Computed values

When tetragonal TiReTc (P4/mmm, no. 123) is calculated with DFT (r2SCAN), the enthalpy of formation is -0.3 eV per atom.

We ran r²SCAN, of the electrons alone on Li3BN2 (P42/mnm) and found that its refractive index anisotropy (Δn) is 0.060 and its index of refraction is 1.911.

We ran hybrid DFT (HSE06) on 1T-TiSeS (P3m1) and found that its calculated energy gap is 0.2 eV.

When PbCuScS3 (Cmcm) is calculated with DD-r²SCANH with spin-orbit coupling, the DD-r²SCANH direct–fundamental gap difference Eg,dir − Eg is 0.50 eV.

When monoclinic SrGeI4 (P21/m, no. 11) is calculated with hybrid DFT (HSE06), the calculated smallest direct band-gap energy Eg,dir is 3.20 eV.

We ran the Bethe-Salpeter equation (on r²SCAN's bands) on hexagonal RbNaSeO3 (P63mc, no. 186) and found that its lowest singlet exciton binding energy from the Bethe–Salpeter equation is 2.201 eV, its energy offset ΔE of the lowest optically bright exciton from the lowest singlet state is 101 meV, its total oscillator strength of the first bright excitonic transition is 0.20 per nm³ and its energy of the lowest singlet exciton relative to the lowest triplet is 989.0 meV.

When rhombohedral magnesium metaborate (R-3, no. 148) is calculated with DFT (r2SCAN), the volumetric mass density is 3.12 g/cm³, the decomposition energy (negative if stable) is 99 meV/atom and the cohesive energy of the solid is 6.30 eV per atom.

We ran r²SCAN+rVV10 on orthorhombic Ba2CdTe3 (Pnma, no. 62) and found that its enthalpy of formation is -1.6 eV per atom.

When rhombohedral Ca2CdWO6 (R3, no. 146) (gap: G0W0) is calculated with the Bethe-Salpeter equation (on r²SCAN's bands, from G0W0's gap), the calculated E_opt (lowest bright exciton, QP gap from G0W0) is 4.32 eV.

When hexagonal YAl3C3 (P63/mmc, no. 194) is calculated with DFT (r2SCAN), the ω_max(Γ) without LO-TO splitting is 854 cm^-1, the lowest optical phonon frequency is 29 cm^-1 and the phonon ω_rms is 445 cm^-1.

When tetragonal Na2CdSnS4 (I-42m, no. 121) is calculated with r²SCAN+rVV10, Reuss's bound at 300 K, the Reuss bulk modulus at room temperature from dispersion-corrected r2SCAN is 29 GPa.

We ran r²SCAN+rVV10 on orthorhombic LiLaGe2 (Pnma, no. 62) and found that its volumetric mass density is 5.66 g/cm³, its decomposition energy (negative if stable) is -66 meV/atom, its cohesive energy of the solid is 4.29 eV per atom and its density of states at the Fermi level is 0.23 per eV per atom.

When Na7Cd (Fm-3m) is calculated with DFT (PBEsol), the electron-phonon-coupling-weighted log-average phonon energy is 5.5 meV, the intrinsic London penetration depth is 47 nm, the clean-limit coherence length is 3010 nm and the λ⟨ω²⟩ is 34 meV².

We ran r²SCAN+rVV10 on tetragonal Ag2FeGaS4 (I-4, no. 82) and found that its mh* along the heaviest direction is 4.02 m₀, its vertical energy spacing from the valence band edge to the next band below is 0.08 eV, its closest approach in energy of the next band to the lowest conduction band in the vicinity of the CBM is 0.00 eV and its minimum splitting between the top two valence bands near the VBM is 0.00 eV.

We ran DFT (PBEsol) on TiNbC2 (R-3m) and found that its enthalpy of formation is -0.8 eV per atom.

We ran hybrid DFT (HSE06) on SrSb2O2S2 (P-1) and found that its calculated energy gap is 1.8 eV.

We ran DFT (r2SCAN) on rhombohedral Zr2WC2P (R3m, no. 160) and found that its mean atomic volume is 14 Å³ per atom.

When ThSbTe (P4/nmm) (wavelength: 633, thickness: 10) is calculated with PBE, for the best-conducting or the mean polarisation, the lowest plasmon energy (best-conducting or mean polarization) is 15.27 eV.

We ran DFT (r2SCAN) on hexagonal Tb2NiAsP (P63/mmc, no. 194) (remark: 4f moments left out) and found that its magnetic moment is 0.0 μB per atom.

When orthorhombic chromium vanadate (Cmmm, no. 65) is calculated with DFT (r2SCAN), the largest atom-resolved magnetic moment is 2.08 μB, the μ_0M_s is 0.61 T and the magnitude of the spin polarisation P at the Fermi energy is 100 %. In experiments on CrVO4 (Cmcm), the ordered moment is 2.1 μB (for Cr, 4.2 K).

We ran DFT (r2SCAN) on hexagonal YCo3B2 (P6/mmm, no. 191) (spin-unpolarized) and found that its B0 is 221 GPa.

We ran DFT (r2SCAN) on tetragonal copper indium telluride (I-42d, no. 122) and found that its me* is 0.07 m₀. Measurements on CuInTe2 (I-42d) find an electron mass of 0.16 m_e (single crystal, density-of-states, from transport analysis, carrier concentration and mobility).

When cubic K6SrO4 (P-43m, no. 215) is calculated with DFT (r2SCAN), the calculated Kane energy at the minimum direct band gap is 0.01 eV.

When PbNbNBr4 (C2) is calculated with r²SCAN+rVV10, the vertical energy spacing from the valence band edge to the next band below is 1.31 eV, the closest approach in energy of the next band to the lowest conduction band in the vicinity of the CBM is 1.72 eV, the minimum splitting between the top two valence bands near the VBM is 1.15 eV and the mean in-plane effective mass of electrons me* is 0.64 m₀.